First-principles data

[RPBE//r2SCAN+rVV10] (100) silicon with a 2×1 dimer reconstruction and every dimer atom singly I-terminated, etch step (*Si)2(*SiI)SiI + H2O(g) → (*Si)2SiI(OH) + *SiHI (H2O breaking the Si-Si dimer bond), periodic slab with a lateral area of 1.18 nm² (remark: not checked against measurements; includes the strain of a crowded layer): initial-state adsorption energy Ead (negative for binding) = 0.02 eV, product energy minus the sum of the isolated reactant energies = 1.49 eV
[r2SCAN+rVV10] α-cristobalite SiO2(101) with 4.9 single silanols per nm², reaction O-Ge(OEt)3* + NH3 → O-Ge(NH2)(OEt)2* + EtOH (co-reactant's ligand exchange; following O-H* + Ge(OEt)4 → O-Ge(OEt)3* + EtOH; the grafted Ge is bonded to one O of the surface), 1.63 nm² cell (remark: not checked against measurements): reactant Ead (negative for exothermic adsorption) = -0.74 eV, ΔE_rxn (separated reactants → separated products) = 0.53 eV, reaction energy from separated reactants to separated products at the most favorable site found = 0.27 eV, reaction energy ΔEr before product desorption, referenced to the separated reactants = -0.36 eV, E_des of the gas-phase product = 0.89 eV